First-principles data

| Compound | Symmetry | Case | Method | Electron affinity [eV] | measured |
|---|---|---|---|---|---|
| rhombohedral ordered Si0.5Ge0.5 | R-3m | (11-20) slab, 4.0-Å-thick slab passivated with hydrogen | LDA | 3.07 | - |
| 3R-ZrCl2 | - | ultrathin sheet, 2-layer slab | PBE+rVV10L | 3.11 | - |
| HgCdSeTe | R3m | (11-20) surface, 9.1 Å film | PBEsol | 4.44 | - |
| orthorhombic HgCd2SSe2 | Imm2 | (100) slab, film thickness 8.5 Å | HSE06@PBE | 4.32 | - |
| monoclinic ZrS2 | P2_1/c | (010) slab, film thickness 12.7 Å | PBEsol | 3.42 | - |
| rhombohedral LaNaTe2 | R-3m | (10-10) slab, film thickness 5.3 Å | r²SCAN | 3.83 | - |
| monoclinic ordered GaP0.5As0.5 | C2/m | (100) slab, film thickness 13.1 Å | HSE06@PBE | 4.11 | - |
| alpha-cristobalite SiO2 | - | (100) slab, film thickness 10.2 Å | HSE06 | 4.45 | SiO2 (amorphous): electron affinity = 0.9 eV (298 K) |
| AlAs | - | (110) film, about 10 Å thick, with P for the outermost As | HSE06+D3(BJ) | 4.42 | - |
| GeO | P4/nmm | sheet, 2 layers | rev-vdW-DF2 | 3.72 | - |
| monoclinic GaAl2Li3O6 | C2/m | (010) slab, film thickness 12.8 Å | PBE | 2.44 | - |
| rhombohedral WS2 | - | ultrathin sheet, 1-layer | r2SCAN+rVV10 | 3.82 | - |
| HgS | - | film with its surfaces parallel to the (110) planes, thickness of about 10 Å, with substitution of the outermost S by Se | HSE06@PBE | 4.58 | - |
| CuPt-ordered In2AsSb | R3m | (11-20) surface, 6.7 Å film | PBE | 4.17 | - |
| trigonal SnTi3S8 | P-3m1 | ultrathin sheet, 2-layer slab | r2SCAN+rVV10 | 6.41 | - |
| GaS | P-6m2 | sheet, 3 layers | PBE+D3(BJ) | 3.98 | - |